crystal  system  method  remark  vertical level above the valence band of monoclinic HfO2, charge -2 to -1 [eV]  structural relaxation energy after vertical charging, q = -2 to q = -1 [eV]  mass-weighted displacement ΔQ between charge states -1 and -2 [amu^½ Å]
O vacancy near the interface of monoclinic HfO2 with its (001) face on amorphous SiO2  0.6 Å into the amorphous SiO2 from interface 2, at a site bonded to 1 Hf + 1 Si  HSE06  one site in one model; one charge is only metastable; this method missed its lab check  4.87  0.94  2.5